Simulation summary

DD-PBE0 on HSE06 geometries predicts that the Si-Zr pair (Si_Hf–Zr_Hf) in baddeleyite-type HfO2 (q = -1, S = 1/2, approximately C1 symmetry) has a total hafnium spin population of 0.04 electrons, a total oxygen spin population of 0.35 electrons, a total silicon spin population of 0.61 electrons and a total zirconium spin population of 0.01 electrons.